PBEsol run on RhInO4 (P21/c) finished: average volume per atom = 12 Å^3/atom
r2SCAN run on KRbNa2S2 (P4mm) finished: average volume per atom = 27 Å^3/atom